baddeleyite-type HfO2, complex of a Ta substitutional on Hf and a Sc substitutional on Hf (TaHf–ScHf), charge -1, spin 1/2, about C1 symmetry, nucleus: Ta with 7 O at 2.01 to 2.24 Å, part of the defect and with the most spin
functional: r2SCAN on HSE06 geometries
remark: transition-metal guests' couplings missed their lab check; the orbital term is left out, and may be large; the isotropic part lacks core polarization; in a test radical the isotropic part was over 25% off the all-electron value
axial ¹⁸¹Ta hyperfine coupling b (A∥ = a + 2b): -58.8 MHz